First-principles data

formula & symmetry & functional & result \\
\hline
GaK$_3$Cl$_6$ & Cmc2$_1$ & r²SCAN+rVV10 & mean atoms-in-molecules (AIM) basin volume for K 21.6 Å³; mean atoms-in-molecules (AIM) basin volume for Ga 11.0 Å³; mean atoms-in-molecules (AIM) basin volume for Cl 37.1 Å³ \\
MoS2 & P-6m2 & r²SCAN+rVV10 & mean atoms-in-molecules (AIM) basin volume for Mo 12.4 Å³; mean atoms-in-molecules (AIM) basin volume for S 21.8 Å³ \\
Pu$_2$ScCaO$_8$ & P2 & r²SCAN+U & mean atoms-in-molecules (AIM) basin volume for Ca 11.4 Å³; mean atoms-in-molecules (AIM) basin volume for Sc 8.7 Å³; mean atoms-in-molecules (AIM) basin volume for Pu 14.7 Å³; mean atoms-in-molecules (AIM) basin volume for O 14.4 Å³ \\
Ac2HgOsO8 & C2/m & r2SCAN meta-GGA & mean atoms-in-molecules (AIM) basin volume for Hg 24.5 Å³; mean atoms-in-molecules (AIM) basin volume for Ac 21.8 Å³; mean atoms-in-molecules (AIM) basin volume for Os 8.8 Å³; mean atoms-in-molecules (AIM) basin volume for O 14.4 Å³ \\
Sn$_4$Al$_3$Y$_2$ & Cmce & r2SCAN meta-GGA & mean atoms-in-molecules (AIM) basin volume for Y 17.8 Å³; mean atoms-in-molecules (AIM) basin volume for Al 14.2 Å³; mean atoms-in-molecules (AIM) basin volume for Sn 33.2 Å³ \\
Rb2UPuS4 & P2/m & r²SCAN+rVV10 & mean atoms-in-molecules (AIM) basin volume for Rb 27.7 Å³; mean atoms-in-molecules (AIM) basin volume for U 21.4 Å³; mean atoms-in-molecules (AIM) basin volume for Pu 21.2 Å³; mean atoms-in-molecules (AIM) basin volume for S 32.3 Å³ \\
In$_3$Mg$_5$Ba$_2$ & P$\bar{4}$m2 & r2SCAN meta-GGA & mean atoms-in-molecules (AIM) basin volume for Ba 31.4 Å³; mean atoms-in-molecules (AIM) basin volume for Mg 24.8 Å³; mean atoms-in-molecules (AIM) basin volume for In 39.6 Å³ \\
Co$_2$MgSi & P4/mmm & r2SCAN meta-GGA & mean atoms-in-molecules (AIM) basin volume for Mg 5.2 Å³; mean atoms-in-molecules (AIM) basin volume for Co 15.7 Å³; mean atoms-in-molecules (AIM) basin volume for Si 10.5 Å³ \\
PdRhTiMg & F$\bar{4}$3m & r2SCAN meta-GGA & mean atoms-in-molecules (AIM) basin volume for Mg 5.1 Å³; mean atoms-in-molecules (AIM) basin volume for Ti 9.9 Å³; mean atoms-in-molecules (AIM) basin volume for Rh 23.2 Å³; mean atoms-in-molecules (AIM) basin volume for Pd 21.9 Å³ \\
FeMn$_2$GeN & P4/mmm & r2SCAN meta-GGA & mean atoms-in-molecules (AIM) basin volume for Mn 10.6 Å³; mean atoms-in-molecules (AIM) basin volume for Fe 11.0 Å³; mean atoms-in-molecules (AIM) basin volume for Ge 19.4 Å³; mean atoms-in-molecules (AIM) basin volume for N 9.3 Å³ \\
Rb4PdSi2O7 & P-1 & r2SCAN meta-GGA & mean atoms-in-molecules (AIM) basin volume for Rb 26.4 Å³; mean atoms-in-molecules (AIM) basin volume for Pd 22.3 Å³; mean atoms-in-molecules (AIM) basin volume for Si 2.9 Å³; mean atoms-in-molecules (AIM) basin volume for O 17.5 Å³ \\
EuFrSiS$_4$ & P2$_1$2$_1$2$_1$ & r²SCAN+rVV10 & mean atoms-in-molecules (AIM) basin volume for Fr 42.9 Å³; mean atoms-in-molecules (AIM) basin volume for Eu 18.0 Å³; mean atoms-in-molecules (AIM) basin volume for Si 5.4 Å³; mean atoms-in-molecules (AIM) basin volume for S 32.3 Å³ \\
Re$_2$PbO$_8$ & P31m & r2SCAN meta-GGA & mean atoms-in-molecules (AIM) basin volume for Pb 21.5 Å³; mean atoms-in-molecules (AIM) basin volume for Re 11.3 Å³; mean atoms-in-molecules (AIM) basin volume for O 16.2 Å³ \\
PtNi$_5$ & Cm & r2SCAN meta-GGA & mean atoms-in-molecules (AIM) basin volume for Ni 10.6 Å³; mean atoms-in-molecules (AIM) basin volume for Pt 16.0 Å³ \\
SnZrPd$_2$ & P6$_3$/mmc & r2SCAN meta-GGA & mean atoms-in-molecules (AIM) basin volume for Pd 19.7 Å³; mean atoms-in-molecules (AIM) basin volume for Zr 14.6 Å³; mean atoms-in-molecules (AIM) basin volume for Sn 20.1 Å³ \\
NdNaSe$_2$ & R$\bar{3}$m & r²SCAN+rVV10 & mean atoms-in-molecules (AIM) basin volume for Na 9.7 Å³; mean atoms-in-molecules (AIM) basin volume for Nd 19.8 Å³; mean atoms-in-molecules (AIM) basin volume for Se 39.0 Å³ \\